InGaAlSb3 [P3m1]
functional: SevenNet-0 (machine-learned potential)
formation energy: -0.14 eV per atom

cubic SrF2 [Fm-3m]
functional: DFT (r2SCAN)
remark: without LO-TO splitting
highest zone-center phonon frequency: 290 cm⁻¹
expt.: highest zone-centre phonon = 383 cm⁻¹ (fluorite, 300 K)